| formula | symmetry | system | theory | remark | electron affinity [eV] |
|---|---|---|---|---|---|
| digallium tetraiodide | C2, No. 5 | (100) slab, 20.6 Å thick film | HSE06 | - | 3.58 |
| strontium hafnium lead oxide (Sr2HfPbO6) | P21/c, No. 14 | (010) slab, 11.8 Å thick film | vdW-DF-C09 | - | 4.10 |
| lead manganese oxide (PbMn2O6) | P-31m, No. 162 | (11-20) slab, 4.9 Å thick film | HSE12s | not the ground state; doubtful: this k-mesh is coarse for a metal | 6.23 |
| Sr3GeO | Pnma | (001) surface, 10.6 Å film | PBEsol | - | 1.88 |